{"compound": "MgMo2O7", "space_group": "P21/c", "method": "r²SCAN", "total magnetic moment per atom [Bohr magnetons per atom]": 0.00}
{"compound": "scandium titanium nitride (Sc3Ti3N5)", "space_group": "Pmmm", "method": "r²SCAN", "heat of formation [eV atom⁻¹]": -1.89}
{"compound": "SbS", "space_group": "P-3m1", "method": "r2SCAN+D4", "V/N [Å³/atom]": 26.0}
{"compound": "ordered In0.5Al0.5Te", "space_group": "P63mc", "method": "HSE", "calculated band gap Eg [eV]": 1.74}